First-principles data

When A15 Mo3Re is calculated with SevenNet-0 (machine-learned potential), the Hill shear modulus is 77.35 GPa, the modulus of elasticity (Hill average) is 214.3 GPa, the c11 is 467.0 GPa, the c12 is 234.1 GPa, the c44 is 58.49 GPa and the frequency of the highest optical mode at Γ in the computed cell is 274.9 cm⁻¹. We ran DFT (PBEsol) on the Sb_Mg defect in orthorhombic MgCd3O4 in Amm2 (1/4 substitution) and found that its calculated largest eigenvalue gap in the neighborhood of the Fermi level is 0.891 eV and its calculated highest occupied to lowest unoccupied eigenvalue gap is 0.000 eV. As measured, MoN (phase not stated) has a work function of 5.33 eV (capacitor top electrode material). When the (11-20) face of delta1-MoN (5.7 Å thin film) is calculated with DFT (PBE), the work function Φ is 4.3 eV. We ran PBE+D3 on the neutral Vac_Na defect in tetragonal NaH in I4/mmm (+0.5% biaxial (001) strain, 32-atom supercell, H-rich conditions) (remark: doubtful: it includes the strain energy of another functional's geometry) and found that its defect formation enthalpy ΔH_f is 2.8 eV. When a vanadium-on-tantalum substitution in rhombohedral TaNbC2 in R-3m (1/7 substitution) is calculated with DFT (r2SCAN), the mean density of states in a window of roughly ±0.4 eV centred on E_F is 0.320 states/eV per atom. We ran DFT (r2SCAN) on cubic MgCdAl4S8 in F-43m and found that its cell volume per atom is 19 A^3/atom. We ran PET-MAD-S 1.6 (machine-learned potential) on rhombohedral K2NaAu3Sb2 in R-3m and found that its heat of formation is -0.5 eV atom⁻¹. When undoped SiO2 (amorphous, fused silica) is measured, the band gap is 9.0 eV (298 K). We ran PBE0@PBE on the neutral Vac_O defect in low cristobalite (SiO2) (24-atom simulation cell) and found that its calculated largest eigenvalue gap in the neighborhood of the Fermi level is 7.875 eV and its calculated highest occupied to lowest unoccupied eigenvalue gap is 7.875 eV. When the (0001) face of corundum-type Ti2O3 (4.6 Å thin film) is calculated with RPBE, the mean density of states in a window of roughly ±0.2 eV centred on E_F is 0.694 states/eV per atom. When NiRu3Si8 in Pm-3m is calculated with DFT (PBE), the cell volume per atom is 15 A^3/atom. When the Bi_Zr defect in monoclinic ZrTiSe4 in P2/m ((100)-oriented, in-plane biaxial strain of +2.4%, 1 of 4 sites doped) is calculated with optB88-vdW, the energy of substitution is 4.2 eV. We ran TPSS on tetragonal Ca2CrMoO8 in I-4m2 (remark: doubtful) and found that its cell volume per atom is 15 A^3/atom. We ran DFT (LDA) on the S_Se defect (next to 1 Hf and 2 Ta) in a sheet of HfTaPtSe6 (1/18 substitution) and found that its unit cell dimension a is 3.584 Å, its cell parameter along the b axis is 18.19 Å, its distance between the outermost atomic planes is 3.330 Å, its ⟨d⟩ from the doped site to its 3 NNs is 2.448 Å and its per-atom area change ΔA/A_0 is -0.258 %. When a 2D form of rhombohedral BiSbTe3 in R3m (1 monolayer) is calculated with SevenNet-0+D3(BJ) (machine-learned potential), the energy of cleavage is 0.4 J/m^2. We ran DFT (PBE) on monoclinic Bi4PO4Cl in C2/m and found that its heat of formation is -0.9 eV atom⁻¹. When a 2D form of trigonal Sb2S3 in P-3m1 (1 monolayer) is calculated with DFT (LDA), the electron affinity χ is 5.3 eV.